When a neutral Ta-site vacancy (V_Ta) in YTaCo4B4 (P4/mmm) (40-atom supercell) is calculated with DFT-HSE06, the DOS within ~0.4 eV of E_F is 0.303 states/eV per atom.

When CsCuSe (Cmcm) is calculated with PET-MAD-S 1.6 (machine-learned potential), the lowest zone-center optical phonon frequency (negative if imaginary) is 23.75 cm^-1.

When InGa2B2P5 (R3m) is calculated with DFT-PBEsol, the C44 is 51.70 GPa, the isotropic Poisson ratio (VRH) is 0.260, the Vickers hardness (empirical model) is 8.140 GPa, the polycrystalline longitudinal sound velocity is 6.368 km s⁻¹, the polycrystalline transverse sound velocity is 3.627 km s⁻¹ and the Debye temperature from elastic wave velocities is 462.7 K.

We ran vdW-DF3-opt1 on a Sb atom occupying a Si lattice site (Sb_Si) in CaCu6Si2 (P4/mmm) (1 out of 8) and found that its DOS within ~0.4 eV of E_F is 0.291 states/eV per atom.

When hexagonal Ti3Sn is calculated with vdW-DF2, the DOS within ~0.4 eV of E_F is 1.408 states/eV per atom.

When a Ca atom occupying a Sc lattice site (Ca_Sc) (site 2 of 2) in Sc2InAlN4 (P4mm) (1 out of 8) is calculated with DD-RSH-CAM (remark: doubtful), the net magnetic moment of the simulation cell (spin only) is 0.500 Bohr magnetons and the maximum local spin moment is 0.165 Bohr magnetons.

We ran DFT-r2SCAN on a neutral Y-site vacancy (V_Y) (20-fold site) in YAgAl2 (C2/m) (36-atom supercell) and found that its avg. 1NN radial relaxation around the defect (+ outward, − inward) is -0.030 Å and its greatest distance moved by any host atom is 0.186 Å.

We ran DFT-PBEsol on Si3CGe2 (P3m1) and found that its volume is 17.5 Å3/atom.

We ran HSEsol on a neutral W-on-Ta antisite defect (W_Ta) in TaW4Mo (P-3m1) (36-atom supercell) and found that its DOS within ~0.4 eV of E_F is 0.332 states/eV per atom.

When a 2D slab of SnMoSe4 is calculated with DFT-PBEsol, the workfunction is 5.33 eV.

When the Mn3Ge(10-11) surface (P6_3/mmc) (slab thickness = 6.0 Å) is calculated with DFT-r2SCAN, the magnetic moment is 2.99 Bohr magnetons per atom.

When Ga5Al7 (C2/m) is calculated with HSE03, the DOS within ~0.4 eV of E_F is 0.363 states/eV per atom.